When a Pca2_1 Hf0.5Zr0.5O2 (110) slab in vacuum (8 cation layers) (Ps along c, interleaved Hf and Zr atomic layers, double-sided H2O adsorption, 5 per side per 37 Å² cell) is calculated with r2SCAN+rVV10 (remark: not checked against measurements; some molecules are loosely bound and turn easily; sensitive to the arrangement of H; the k-mesh can miss a band edge), the VBM depth below the mean vacuum level of the two faces is 5.81 eV, the χ (mean of both faces) is 1.09 eV and the computed Eg (counting any surface states) is 4.72 eV.